Compound, Space group, Case, Functional, Result
L11 NiCu, -, -2% biaxial strain in the (0001) plane, PBEsol, lattice constant a 2.424 Å; lattice constant c 12.36 Å; density 9.684 g/cm³; mean distance to the nearest neighbour 2.424 Å; shortest distance from Cu to its first shell of neighbours 2.424 Å; longest distance from Cu to its first shell of neighbours 2.490 Å
beta-Ge3N4, P63/m, started as P63/m, LDA, volume 12 Å³ per atom
Si₄CGe₃, #38, -, PBE, density of states within about 0.2 eV of the Fermi level 0.103 states/eV per atom
CaSO₄, #216, +1% uniaxial strain along [111], r2SCAN, "energy relative to the unstrained cell 0.187 meV/atom; uniaxial stress, positive in tension 0.259 GPa"
ordered Sn₀.₅Ge₀.₅O₂, #44, -, MACE-MPA-0 (machine-learned potential), formation energy -1.8 eV per atom
Ge2Si, I-4m2, -1% biaxial strain in the (110) plane, GFN1-xTB (tight binding), lowest optical phonon at the zone centre (negative if imaginary) 67.24 cm⁻¹
ordered WS₁.₅Se₀.₅, -, nanosheet, r2SCAN, mean distance to the nearest neighbour 2.428 Å; height between the outermost atoms 3.273 Å; lattice constant a 3.215 Å; lattice constant b 5.564 Å; mean distance from the W site to its 6 nearest neighbours 2.442 Å
ScAlN2, R3m, +1.5% biaxial strain in the (10-10) plane, PW91, calculated band gap 3.0 eV